Within r2SCAN, triclinic Ti₃SnO₇ (space group P1̄) is found to have a volume per atom of 12 Å^3/atom. Within Meep, on r2SCAN, rhombohedral YScSbSe (space group R3m) (gap: HSE06, wavelength: 193, period: 100, width: 30, height: 150) is found to have a 193 nm extinction ratio as a wire-grid polarizer of 22.3 dB and a 193 nm transmittance as a wire-grid polarizer of 29 %. monoclinic LiAsSe₂ (space group Cc) was studied in HSE06 with spin-orbit coupling, where its minimum direct gap minus fundamental gap from HSE06 with spin-orbit coupling equals 0.11 eV and its HSE06 band gap reduction due to spin-orbit coupling equals 0.05 eV. rhombohedral BaSr₃Zn₄Sn₁₉ (space group R3m) was studied in HSE06, where its theoretical min. direct gap equals 0.18 eV.